{"formula": "BaCd2Sn2", "sg": "I4/mmm", "xc": "DFT (r2SCAN)", "volume [Å³ per atom]": 29.4}
{"formula": "Lu2Hf5O13", "sg": "C2", "xc": "hybrid DFT (HSE06)", "calculated least direct gap [eV]": 5.83, "density [g/cm³]": 10.17, "energy above competing phases [meV/atom]": 51}
{"formula": "orthorhombic PbAuPd", "sg": "No. 62", "xc": "DFT (r2SCAN)", "shear modulus [GPa]": 24, "Young's modulus [GPa]": 66}
{"formula": "CaNiGe", "sg": "Pnma", "case": "no spin", "xc": "DFT (r2SCAN)", "volume [Å³ per atom]": 17.8}